We ran HSEsol on La$_{3}$GdW$_{6}$O$_{24}$ in P1 (remark: the magnetic order is undecided) and found that its largest local moment is 6.89 μB, its magnetisation μ$_{0M}$ is 0.17 T and its energy advantage of parallel spin alignment over the best alternative arrangement is 0.0 meV per magnetic atom.
When Ti$_{18}$Al$_{5}$Sn$_{7}$N$_{9}$ in Cm is calculated with DFT (PBEsol), the atomic volume is 14 Å^3/atom.
When Pt$_{11}$Ge$_{6}$ in Amm2 is calculated with DFT (r2SCAN), the K$_{0}$ is 182 GPa.
We ran DFT (r2SCAN) on ordered Hf$_{0.25}$Ti$_{0.75}$GeSb in Pmma and found that its ρ is 7.87 g/cm³, its E$_{compound}$ − E$_{competing}$ phases is 18 meV/atom, its crystal binding energy relative to isolated atoms is 4.30 eV per atom and its DOS at the Fermi level is 0.40 per eV per atom.